[DFT-r2SCAN] Au₂Zn₄Ga (C2/m): ε1 at 633 nm = -13, imaginary dielectric function ε2(633 nm) = 31
[DFT-r2SCAN] La3Zn7Ga4 (C2/m): plasma energy ħω_p = 3.02 eV, square root of the mean-square Fermi velocity = 5.05 ×10⁵ m/s, figure of merit ρ0λ = 29.1 ×10⁻¹⁶ Ω m², lowest plasma frequency ωp = 2.36 eV, maximum Drude plasma frequency = 3.33 eV, ρλ product along the best axis = 23.1 ×10⁻¹⁶ Ω m²
[DFT-r2SCAN] Co₄AlGe₃ (R3): logarithmic volume derivative of the magnetic moment = 0.74, bulk modulus under hydrostatic loading = 175 GPa
[DFT-r2SCAN] Ga4Bi (Imma): reflectance at a wavelength of 450 nm = 85 %, reflectance at a wavelength of 550 nm = 84 %, reflectance at a wavelength of 633 nm = 84 %, reflectance at a wavelength of 650 nm = 84 %